## the reaction SiI2CH2CHCH2* → SiICH2CHCH2* + I* on Si-terminated CoSi2(111)
harmonic transition-state theory on RPBE//rev-vdW-DF2 results
log10 of the forward rate constant in s⁻¹ at 200 °C: 10.4
log10 of the forward rate constant in s⁻¹ at 300 °C: 10.8
log10 of the forward rate constant in s⁻¹ at 400 °C: 11.0
log10 of the site-normalized backward rate constant in s⁻¹ at unit coverages, 300 °C: 7.9

## Cl abstraction from adsorbed cyclo[CH(SiCl3)CHCHCHCH] giving adsorbed cyclo[CH(SiCl2)CHCHCHCH] and adsorbed Cl on Ru/Si-terminated CsCl-type RuSi(110)
harmonic transition-state theory on rev-vdW-DF2 results
remark: this method missed its lab check on barriers; DFT didn't follow the whole path
log10 of the forward rate constant in s⁻¹ at 200 °C: -2.1
log10 of the forward rate constant in s⁻¹ at 300 °C: 0.6
log10 of the forward rate constant in s⁻¹ at 400 °C: 2.4
log10 of the site-normalized backward rate constant in s⁻¹ at unit coverages, 300 °C: -6.4
log10 of the reactive sticking coefficient at 300 °C: -6.4

## reaction Cu(CH3CH(CH2)CH3)* → Cu(CH3C(CH2)CH3)* + H* on Al-terminated θ-CuAl2(001)
harmonic transition-state theory on optB88-vdW//rev-vdW-DF2 results
remark: the same calculation in rev-vdW-DF2 missed its lab check on barriers; the barrier may be too low, as DFT didn't follow the whole path
log10 of the forward rate constant in s⁻¹ at 200 °C: 5.8
log10 of the forward rate constant in s⁻¹ at 300 °C: 7.1
log10 of the forward rate constant in s⁻¹ at 400 °C: 8.0
log10 of the site-normalized backward rate constant in s⁻¹ at unit coverages, 300 °C: 7.0

## CHCO* dissociation into CH* and CO* on Rh(111)
harmonic transition-state theory on rev-vdW-DF2 results
remark: this method missed its lab check on barriers
log10 of the forward rate constant in s⁻¹ at 200 °C: 11.0
log10 of the forward rate constant in s⁻¹ at 300 °C: 11.4
log10 of the forward rate constant in s⁻¹ at 400 °C: 11.7
log10 of the site-normalized backward rate constant in s⁻¹ at unit coverages, 300 °C: 0.7

## Ir(C2H5)(CO)3* dissociation into Ir(CO)3* and C2H5* on Ir(111)
harmonic transition-state theory on optB88-vdW//rev-vdW-DF2 results
remark: the same calculation in rev-vdW-DF2 missed its lab check on barriers; a ligand is bound by another atom than usual; the barrier may be far too high, as the path may not begin at the reactant's lowest pose
log10 of the forward rate constant in s⁻¹ at 200 °C: -0.3
log10 of the forward rate constant in s⁻¹ at 300 °C: 2.2
log10 of the forward rate constant in s⁻¹ at 400 °C: 3.9

## CH3CCH3(ads) → CH3CCH2(ads) + H(ads) on C54-TiSi2(131) (Si/Ti termination, a < b < c)
harmonic transition-state theory on optB88-vdW//rev-vdW-DF2 results
remark: the same calculation in rev-vdW-DF2 missed its lab check on barriers
log10 of the forward rate constant in s⁻¹ at 200 °C: 8.8
log10 of the forward rate constant in s⁻¹ at 300 °C: 9.6
log10 of the forward rate constant in s⁻¹ at 400 °C: 10.1
log10 of the site-normalized backward rate constant in s⁻¹ at unit coverages, 300 °C: 9.1

## the reaction I2* → 2 I* on Si-terminated tetragonal MoSi2(112)
harmonic transition-state theory on rev-vdW-DF2 results
remark: this method missed its lab check on barriers; the saddle is mainly another motion than the bond's breaking
log10 of the forward rate constant in s⁻¹ at 200 °C: 11.5
log10 of the forward rate constant in s⁻¹ at 300 °C: 11.7
log10 of the forward rate constant in s⁻¹ at 400 °C: 11.7
log10 of the site-normalized backward rate constant in s⁻¹ at unit coverages, 300 °C: -5.1
log10 of the reactive sticking coefficient at 300 °C: 0.0

## SiN* + * → N* + Si* on Al-terminated Al3Ti(110), with * a surface site
harmonic transition-state theory on r2SCAN+rVV10//rev-vdW-DF2 results
remark: the same calculation in rev-vdW-DF2 missed its lab check on barriers
log10 of the forward rate constant in s⁻¹ at 200 °C: 6.9
log10 of the forward rate constant in s⁻¹ at 300 °C: 7.9
log10 of the forward rate constant in s⁻¹ at 400 °C: 8.6
log10 of the site-normalized backward rate constant in s⁻¹ at unit coverages, 300 °C: 7.7

## reaction C2H4* → 2 CH2* on Al-terminated γ-TiAl(110)
harmonic transition-state theory on r2SCAN+rVV10//rev-vdW-DF2 results
remark: the same calculation in rev-vdW-DF2 missed its lab check on barriers; the slab's lower magnetic state isn't used
log10 of the forward rate constant in s⁻¹ at 200 °C: 3.1
log10 of the forward rate constant in s⁻¹ at 300 °C: 4.9
log10 of the forward rate constant in s⁻¹ at 400 °C: 6.1
log10 of the site-normalized backward rate constant in s⁻¹ at unit coverages, 300 °C: -6.3
log10 of the reactive sticking coefficient at 300 °C: -8.6

## W(OH)* → W* + OH* on the W(110) surface
harmonic transition-state theory on optB88-vdW//rev-vdW-DF2 results
remark: the same calculation in rev-vdW-DF2 missed its lab check on barriers
log10 of the forward rate constant in s⁻¹ at 200 °C: 3.0
log10 of the forward rate constant in s⁻¹ at 300 °C: 4.6
log10 of the forward rate constant in s⁻¹ at 400 °C: 5.7
log10 of the site-normalized backward rate constant in s⁻¹ at unit coverages, 300 °C: 7.1

## decomposition of surface-bound SiH2F2 to surface-bound SiH2F and fluorine adatom on Mo(110)
harmonic transition-state theory on rev-vdW-DF2 results
remark: this method missed its lab check on barriers; it probably has a faster way to split
log10 of the forward rate constant in s⁻¹ at 200 °C: 7.7
log10 of the forward rate constant in s⁻¹ at 300 °C: 8.6
log10 of the forward rate constant in s⁻¹ at 400 °C: 9.2
log10 of the site-normalized backward rate constant in s⁻¹ at unit coverages, 300 °C: 7.6
log10 of the reactive sticking coefficient at 300 °C: 0.0

## the reaction CCN* → C2* + N* on Si-terminated PtSi(011) (axes b < a < c)
harmonic transition-state theory on optB88-vdW//rev-vdW-DF2 results
remark: the same calculation in rev-vdW-DF2 missed its lab check on barriers; the surface itself rearranges
log10 of the forward rate constant in s⁻¹ at 200 °C: -19.1
log10 of the forward rate constant in s⁻¹ at 300 °C: -13.5
log10 of the forward rate constant in s⁻¹ at 400 °C: -9.5
log10 of the site-normalized backward rate constant in s⁻¹ at unit coverages, 300 °C: 1.7

## reaction Ru(CH2CHCHCH2)(PhEt)* → Ru(PhEt)* + CH2CHCHCH2* on Ru(0001) precovered with 0.6 PhEt per nm², 1.59 nm² cell, PhEt: ethylbenzene
harmonic transition-state theory on rev-vdW-DF2 results
remark: this method missed its lab check on clean surfaces' barriers; DFT didn't follow the whole path; may be too fast, as any rise to the separated fragments isn't counted
log10 of the forward rate constant in s⁻¹ at 200 °C: 9.0
log10 of the forward rate constant in s⁻¹ at 300 °C: 9.8
log10 of the forward rate constant in s⁻¹ at 400 °C: 10.5
log10 of the probability of reaction per impinging gas molecule at 300 °C, provided the layer does not block it: 0.0

## the reaction C2H4* → 2 CH2* on Si-terminated Mo3Si(110)
harmonic transition-state theory on r2SCAN+rVV10//rev-vdW-DF2 results
remark: the same calculation in rev-vdW-DF2 missed its lab check on barriers
log10 of the forward rate constant in s⁻¹ at 200 °C: 3.2
log10 of the forward rate constant in s⁻¹ at 300 °C: 4.9
log10 of the forward rate constant in s⁻¹ at 400 °C: 6.1
log10 of the site-normalized backward rate constant in s⁻¹ at unit coverages, 300 °C: 6.3
log10 of the reactive sticking coefficient at 300 °C: -4.5

## dissociation of adsorbed SiF2I2 into adsorbed SiF2I and I on the Co/Si-terminated CoSi(100) surface
harmonic transition-state theory on rev-vdW-DF2 results
remark: this method missed its lab check on barriers
log10 of the forward rate constant in s⁻¹ at 200 °C: 11.7
log10 of the forward rate constant in s⁻¹ at 300 °C: 11.9
log10 of the forward rate constant in s⁻¹ at 400 °C: 12.0
log10 of the site-normalized backward rate constant in s⁻¹ at unit coverages, 300 °C: -2.0
log10 of the reactive sticking coefficient at 300 °C: 0.0

## the reaction SiCl* + H* → HCl* + Si* on Si-terminated ZrSi2(021) (axes c < a < b)
harmonic transition-state theory on rev-vdW-DF2 results
remark: this method missed its lab check on barriers
lg(kf/s⁻¹) at 200 °C, site-normalised, unit coverages: -6.2
lg(kf/s⁻¹) at 300 °C, site-normalised, unit coverages: -2.9
lg(kf/s⁻¹) at 400 °C, site-normalised, unit coverages: -0.5
log10 of the site-normalized backward rate constant in s⁻¹ at unit coverages, 300 °C: 10.6